Calculated properties

| formula | symmetry | system | theory | density of states N(E) averaged over approximately E_F ± 0.4 eV [states/eV per atom] |
|---|---|---|---|---|
| Zr₅Si₃ | P-31m, no. 162 | Sb_Si, 1 of 18 replaced | DFT (r2SCAN) | 0.492 |